Simulation summary

We ran GGA-PBEsol on Pb substituting for Sn (Pb_Sn) (site 1 of 2) in In5Sn3 (space group P4/mmm) (16.7% Pb substitution) and found that its DOS within ~0.4 eV of EF is 0.479 states/eV per atom. We ran HISS on Hf substituting for Pd (Hf_Pd) in Pd2In3 (space group P-3m1) (1 out of 12) and found that its DOS within ~0.4 eV of EF is 0.250 states/eV per atom. When a (110)-oriented V2MoCr surface (space group Fm-3m) (d_slab = 12.6 Å) is calculated with r²SCAN, the DOS within ~0.2 eV of EF is 0.990 states/eV per atom. When Sr2Au2Bi (space group Cmmm) is calculated with r2SCAN+SOC, the DOS within ~0.2 eV of EF is 0.284 states/eV per atom. We ran HSE on Ca6Sn2NF (space group Fm-3m) and found that its formation energy from the elements is -1.32 eV atom⁻¹. We ran GGA-PBEsol on a neutral Si-on-Pt antisite defect (Si_Pt) (site 2 of 2) in ordered PtGe0.5Si0.5 (space group P2_1/m) (supercell of 32 atoms) and found that its DOS within ~0.4 eV of EF is 0.287 states/eV per atom. When Se substituting for S (Se_S) in Ag4TeO4S (space group P2_13) (1 out of 4) is calculated with LDA (remark: doubtful: it includes the strain energy of another functional's geometry), the ΔE_sub is 3.46 eV. When an isolated sheet of CaMnCl4 (space group P2/m) (1-layer-thick film) is calculated with PBEsol+DMFT, the largest screened d-shell local moment in the paramagnetic phase is 4.877 μB and the highest instantaneous on-site magnetic moment of the d electrons is 4.889 μB. When ordered BaLaSi0.5Ge1.5 (space group Cm) is calculated with r²SCAN, the mean Si–neighbor distance (2 nearest neighbors) is 2.537 Å and the mean Ge–neighbor distance (2 nearest neighbors) is 2.592 Å. We ran LDA on the (110) surface of Sn5As4P (space group I4/mmm) (11.3 Å film) and found that its E_vac − EF is 4.77 eV. We ran r2SCAN+D3(BJ)-ATM on a neutral Zn vacancy (V_Zn) (site 2 of 3) in HgZn5Te6 (space group P-4m2) (supercell of 24 atoms) (remark: doubtful: the moment doesn't fit the electron count, so bands are partly filled on this k-mesh) and found that its total spin magnetic moment of the cell is 0.719 μB and its maximum atom-resolved spin moment is 0.135 μB. We ran BEEF-vdW on Sb substituting for Se (Sb_Se) in 2H-niobium diselenide (space group P6_3/mmc) (1 out of 36) (remark: doubtful: the cells may differ in a second way, such as a distortion that only some of them made, so their differences needn't come from the stated change) and found that its DOS within ~0.4 eV of EF is 0.715 states/eV per atom. When Hg substituting for Al in CoAlF6 (space group R-3) (1 in 4) is calculated with BLYP (remark: doubtful: the smearing may have much effect on the result), the total spin magnetic moment of the cell is 16.8 μB. We ran N12 on CaLa2Zn (space group Immm) and found that its DOS within ~0.2 eV of EF is 1.200 states/eV per atom and its ⟨vF⟩ is 2.632 10⁵ m/s. When the (10-10) surface of La6GaSn2 (space group P-62m) (14.1 Å film) is calculated with AM05, the DOS within ~0.2 eV of EF is 1.265 states/eV per atom. We ran r2SCAN+D3(BJ)-ATM on a (100)-oriented BaCaCuO3 surface (space group C2/m) (d_slab = 6.2 Å) (remark: doubtful) and found that its E_vac − EF is 1.84 eV. We ran r²SCAN on Ag substituting for Mg in Mg2Sc2Au3Zn (space group P-4m2) (1 in 8) and found that its DOS within ~0.4 eV of EF is 0.475 states/eV per atom. When Rh8In (space group I4/mmm) is calculated with r²SCAN, the V/N is 14.4 A^3/atom. When a (101)-oriented Ru2Co2CuAl5 surface (space group P4/mmm) (d_slab = 11.6 Å) is calculated with HSE, the DOS within ~0.2 eV of EF is 0.201 states/eV per atom and the maximum atom-resolved spin moment is 1.998 μB. When BeCdSe2 (space group I-42d) is calculated with LDA, the directional harmonic mean hole mass ⟨1/mh*⟩⁻¹ is 0.322 m_e. When In substituting for Ga (In_Ga) (2-fold site) in ScNiGa4 (space group P2_1/m) (1 out of 16) is calculated with r2SCAN+rVV10+SOC, the DOS within ~0.4 eV of EF is 0.283 states/eV per atom. We ran GGA-PBEsol on a neutral Al vacancy (V_Al) in Ti3AlO (space group Cmcm) (supercell of 30 atoms) (remark: doubtful: the average over energy may be far from the value at the Fermi level itself, and can even change the other way) and found that its DOS within ~0.4 eV of EF is 0.682 states/eV per atom. We ran r²SCAN on Nb2WAlC2 (space group P3m1) and found that its a-axis length is 3.083 Å and its unit-cell parameter c is 19.07 Å. We ran GGA-PBEsol on the (110) surface of Sc2PdCuAl4 (space group Amm2) (8.8 Å film) and found that its surface formation energy is 2.01 J/m^2.